Computed values

Ca-substituted wurtzite ZnO (25% cation-site substitution), (0001) film at +1% biaxial strain, one quasi-random Zn36Ca12O48 cell, single domain / r2SCAN (remark: not checked against measurements) / elastic constant C11: 171 GPa / elastic constant C12: 110 GPa / elastic constant C13: 96 GPa / elastic constant C33: 131 GPa / elastic constant C44: 39 GPa
Be and Ti co-doped wurtzite AlN (25% and 25% of cation sites, respectively), stress-free, one quasi-random Al24Be12Ti12N48 cell, single domain / r²SCAN+rVV10 (remark: not checked against measurements; linear only in small strains) / elastic constant C11: 321 GPa / elastic constant C12: 144 GPa / elastic constant C13: 126 GPa / elastic constant C33: 211 GPa / elastic constant C44: 114 GPa
wurtzite AlN with Zn on 16.7% of the cation sites and Zr on 16.7% of the cation sites, (0001) film at +2% biaxial strain, one quasi-random Al32Zn8Zr8N48 cell, single domain / LDA (remark: not checked against measurements) / elastic constant C11: 293 GPa / elastic constant C12: 133 GPa / elastic constant C13: 124 GPa / elastic constant C33: 213 GPa / elastic constant C44: 99 GPa
polar orthorhombic (Pca21) ZrO2 with Zn on 9.38% of the cation sites and compensating vacancies on 4.69% of the O sites, stress-free, one quasi-random Zr29Zn3O61 cell, single domain, axis 1 the long one and 3 along the polarization as counted from fluorite / r²SCAN+rVV10 (remark: not checked against measurements) / elastic constant C11: 325 GPa / elastic constant C22: 338 GPa / elastic constant C33: 349 GPa / elastic constant C23: 135 GPa / elastic constant C13: 119 GPa / elastic constant C12: 135 GPa
Li and Ti co-doped wurtzite GaN (12.5% and 25% of cation sites, respectively), stress-free, one quasi-random Ga30Ti12Li6N48 cell, single domain / r²SCAN+rVV10 (remark: not checked against measurements) / elastic constant C11: 279 GPa / elastic constant C12: 125 GPa / elastic constant C13: 105 GPa / elastic constant C33: 236 GPa / elastic constant C44: 78 GPa
Hf-doped wurtzite AlN with Hf on 18.8% of cation sites and charge-compensating vacancies on 6.25% of cation sites, stress-free, one quasi-random Al36Hf9N48 cell, single domain / r2SCAN (remark: not checked against measurements) / elastic constant C11: 310 GPa / elastic constant C12: 130 GPa / elastic constant C13: 107 GPa / elastic constant C33: 226 GPa / elastic constant C44: 95 GPa
wurtzite-type Al0.67Sc0.33N containing O at 6.25% of anion sites and charge-balancing cation vacancies at 2.08% of cation sites, stress-free, one quasi-random Al31Sc16N45O3 cell, single domain / r²SCAN+rVV10 (remark: not checked against measurements) / elastic constant C11: 298 GPa / elastic constant C12: 147 GPa / elastic constant C13: 124 GPa / elastic constant C33: 204 GPa / elastic constant C44: 99 GPa
Mg and Mo co-doped wurtzite GaN (12.5% and 4.17% of cation sites, respectively), stress-free, one quasi-random Ga40Mg6Mo2N48 cell, single domain / HSE06 (remark: not checked against measurements) / elastic constant C11: 322 GPa / elastic constant C12: 125 GPa / elastic constant C13: 95 GPa / elastic constant C33: 324 GPa / elastic constant C44: 88 GPa
Pca2_1 ZrO2:Si (6.25% of cation sites) with the dopants placed in successive adjacent cation planes perpendicular to the polar phase's c axis, stress-free, Zr30Si2O64 cell, single domain, axis 1 the long one and 3 along the polarization as counted from fluorite / r2SCAN (remark: not checked against measurements) / elastic constant C11: 263 GPa / elastic constant C22: 364 GPa / elastic constant C33: 353 GPa / elastic constant C23: 122 GPa / elastic constant C13: 77 GPa / elastic constant C12: 109 GPa
polar orthorhombic (Pca21) Hf0.75Zr0.25O2 with Al on 12.5% of the cation sites and compensating vacancies on 3.12% of the O sites, stress-free, one quasi-random Hf21Zr7Al4O62 cell, single domain, axis 1 the long one and 3 along the polarization as counted from fluorite / r2SCAN (remark: not checked against measurements) / elastic constant C11: 241 GPa / elastic constant C22: 369 GPa / elastic constant C33: 334 GPa / elastic constant C23: 124 GPa / elastic constant C13: 51 GPa / elastic constant C12: 111 GPa
polar orthorhombic (Pca21) HfO2 with Er on 6.25% of the cation sites and compensating vacancies on 1.56% of the O sites, stress-free, one quasi-random Hf30Er2O63 cell, single domain, axis 1 the long one and 3 along the polarization as counted from fluorite / r²SCAN+rVV10 (remark: not checked against measurements) / elastic constant C11: 391 GPa / elastic constant C22: 399 GPa / elastic constant C33: 394 GPa / elastic constant C23: 131 GPa / elastic constant C13: 120 GPa / elastic constant C12: 154 GPa
wurtzite GaN with Zn on 8.33% of the cation sites and O on 8.33% of the anion sites, stress-free, one quasi-random Ga44Zn4N44O4 cell, single domain / HSE06 (remark: not checked against measurements) / elastic constant C11: 347 GPa / elastic constant C12: 131 GPa / elastic constant C13: 97 GPa / elastic constant C33: 380 GPa / elastic constant C44: 93 GPa
Zn and Si co-doped wurtzite Al0.67Sc0.33N (8.33% and 8.33% of cation sites, respectively), stress-free, one quasi-random Al24Sc16Si4Zn4N48 cell, single domain / PBEsol (remark: not checked against measurements) / elastic constant C11: 285 GPa / elastic constant C12: 144 GPa / elastic constant C13: 130 GPa / elastic constant C33: 185 GPa / elastic constant C44: 88 GPa
polar orthorhombic (Pca21) ZrO2 with Ce on 6.25% of the cation sites, with the dopants filling adjacent cation planes in turn, normal to the polar phase's b axis, stress-free, Zr30Ce2O64 cell, single domain, axis 1 the long one and 3 along the polarization as counted from fluorite / r²SCAN+rVV10 (remark: not checked against measurements) / elastic constant C11: 364 GPa / elastic constant C22: 380 GPa / elastic constant C33: 364 GPa / elastic constant C23: 126 GPa / elastic constant C13: 110 GPa / elastic constant C12: 146 GPa
La-substituted wurtzite Al0.83Sc0.17N (16.7% cation-site substitution), stress-free, one quasi-random Al32Sc8La8N48 cell, single domain / r2SCAN (remark: not checked against measurements) / elastic constant C11: 232 GPa / elastic constant C12: 129 GPa / elastic constant C13: 110 GPa / elastic constant C33: 235 GPa / elastic constant C44: 65 GPa
Be and Si co-doped wurtzite AlN (8.33% and 8.33% of cation sites, respectively), stress-free, one quasi-random Al40Be4Si4N48 cell, single domain / PBEsol (remark: not checked against measurements) / elastic constant C11: 382 GPa / elastic constant C12: 134 GPa / elastic constant C13: 106 GPa / elastic constant C33: 349 GPa / elastic constant C44: 113 GPa
polar orthorhombic (Pca21) Hf0.5Zr0.5O2 with Sc on 6.25% of the cation sites, compensating vacancies on 1.56% of the O sites and uncompensated vacancies on 1.56% of the O sites, stress-free, one quasi-random Hf15Zr15Sc2O62 cell, single domain, axis 1 the long one and 3 along the polarization as counted from fluorite / LDA (remark: not checked against measurements) / elastic constant C11: 392 GPa / elastic constant C22: 387 GPa / elastic constant C33: 374 GPa / elastic constant C23: 134 GPa / elastic constant C13: 130 GPa / elastic constant C12: 163 GPa
wurtzite ZnO with In on 12.5% of the cation sites and compensating vacancies on 6.25% of the cation sites, stress-free, one quasi-random Zn39In6O48 cell, single domain / LDA (remark: not checked against measurements; the gap is narrow, which makes responses unsure) / elastic constant C11: 175 GPa / elastic constant C12: 110 GPa / elastic constant C13: 91 GPa / elastic constant C33: 163 GPa / elastic constant C44: 34 GPa
Ca and Si co-doped wurtzite GaN (8.33% and 8.33% of cation sites, respectively), stress-free, one quasi-random Ga40Ca4Si4N48 cell, single domain / r²SCAN+rVV10 (remark: not checked against measurements) / elastic constant C11: 320 GPa / elastic constant C12: 128 GPa / elastic constant C13: 105 GPa / elastic constant C33: 343 GPa / elastic constant C44: 83 GPa
charge-compensated La/Sc co-doped polar orthorhombic HfO2 (Pca2_1) with La on 6.25% and Sc on 6.25% of cation sites and vacancies on 3.12% of O sites, stress-free, one quasi-random Hf28La2Sc2O62 cell, single domain, axis 1 the long one and 3 along the polarization as counted from fluorite / HSE06 (remark: not checked against measurements) / elastic constant C11: 324 GPa / elastic constant C22: 367 GPa / elastic constant C33: 372 GPa / elastic constant C23: 117 GPa / elastic constant C13: 92 GPa / elastic constant C12: 123 GPa
Lu-substituted wurtzite GaN (8.33% cation-site substitution), (0001) film at 0% biaxial strain, one quasi-random Ga44Lu4N48 cell, single domain / PBEsol (remark: not checked against measurements) / elastic constant C11: 312 GPa / elastic constant C12: 128 GPa / elastic constant C13: 104 GPa / elastic constant C33: 324 GPa / elastic constant C44: 83 GPa
wurtzite Al0.75Sc0.25N doped with Ca on 6.25% of cation sites and charge-compensated by vacancies on 2.08% of the N sites, stress-free, one quasi-random Al33Sc12Ca3N47 cell, single domain / HSE06 (remark: not checked against measurements) / elastic constant C11: 277 GPa / elastic constant C12: 134 GPa / elastic constant C13: 110 GPa / elastic constant C33: 194 GPa / elastic constant C44: 98 GPa
La-substituted wurtzite AlN (33.3% cation-site substitution), (0001) film at 0% biaxial strain, one quasi-random Al32La16N48 cell, single domain / PBEsol (remark: not checked against measurements) / elastic constant C11: 188 GPa / elastic constant C12: 107 GPa / elastic constant C13: 100 GPa / elastic constant C33: 225 GPa / elastic constant C44: 40 GPa
Ca and Si co-doped wurtzite AlN (8.33% and 8.33% of cation sites, respectively), (0001) film at +3% biaxial strain, one quasi-random Al40Ca4Si4N48 cell, single domain / PBEsol (remark: not checked against measurements) / elastic constant C11: 287 GPa / elastic constant C12: 95 GPa / elastic constant C13: 106 GPa / elastic constant C33: 235 GPa / elastic constant C44: 108 GPa